When Ti3GeO8 (C222, orthorhombic) is calculated with DFT (r2SCAN), the volume is 11 Å³ per atom. We ran BEEF-vdW on intermetallic TiWCu (P4/nmm, tetragonal) (+1.2% isotropic strain within the (110) plane) and found that its volume is 15 Å³ per atom. When SnPb3S3Se (R3m) is calculated with DFT (LDA), the volume is 25 Å³ per atom. We ran PET-MAD-S 1.6 (machine-learned potential) on intermetallic YAu2Sn (I4/mmm, tetragonal) and found that its volume is 22 Å³ per atom. We ran hybrid DFT (HSE06) on Y2ScAlO6 (C2/m) and found that its volume is 11 Å³ per atom. We ran DFT (r2SCAN) on indium aluminum nitride (In2Al3N5) (R3m, rhombohedral) (+1% isotropic strain within the (0001) plane) and found that its volume is 13 Å³ per atom. When copper indium germanide (Cu3In2Ge) (P6/mmm, hexagonal) is calculated with DFT (LDA), the volume is 17 Å³ per atom. We ran DFT (LDA) on InGa3P2Sb2 (P-4m2, tetragonal) and found that its volume is 25 Å³ per atom. We ran r²SCAN+rVV10 on lanthanum yttrium oxide (La3YO6) (Cm, monoclinic) and found that its volume is 16 Å³ per atom. When W2Mo2Te5Se3 (Pm) is calculated with r²SCAN+rVV10, the volume is 24 Å³ per atom. We ran PET-OMat-S (machine-learned potential) on yttrium platinum silicide (YPt2Si2) (I4/mmm, tetragonal) and found that its volume is 17 Å³ per atom. We ran PET-OMat-S (machine-learned potential) on intermetallic MgLa2Ga3 (P4/mmm, tetragonal) and found that its volume is 24 Å³ per atom.